Computed values

Experiment gives AlN (P63mc) a shear modulus of 126 GPa (ceramic, hot-pressed) and a Young's modulus of 310 GPa (ceramic, 99.8% purity). We ran DFT (PBE) on AlN (space group No. 225) and found that its VRH shear modulus G is 216.0 GPa, its Young's modulus (Voigt–Reuss–Hill average) is 504.8 GPa, its stiffness matrix element C11 is 428.4 GPa, its stiffness matrix element C12 is 166.3 GPa and its stiffness matrix element C44 is 302.1 GPa.

We ran SevenNet-0+D3(BJ) (machine-learned potential) on ZnSn$_{3}$O$_{4}$ (space group No. 42) (remark: doubtful: it relaxed to a cell whose proportions differ from the given one's by over 8%) and found that its bulk modulus B is 22 GPa.